First-principles data

| crystal | case | theory | remark | result |
|---|---|---|---|---|
| Pt at the Σ5 (210)/[001] symmetric tilt GB in body-centred cubic Mo | substituting on the most open Mo site, one solute atom per 0.89 nm² | r²SCAN | this method missed its lab check | segregation energy from a substitutional site in bulk Mo (negative if bound) -1.15 eV |
| gold at the coincidence-lattice interface between the (110) face of Mo and the (001) face of TiN | one solute atom per 0.84 nm², matched at 12:10 surface cells, rotated by 26.2°, TiN strained by -1.9% and -4.1% | r²SCAN | not checked against measurements; an idealized interface, with no sites tried inside the TiN | segregation energy from a substitutional site in bulk Mo (negative if bound) (most stable site) -1.13 eV |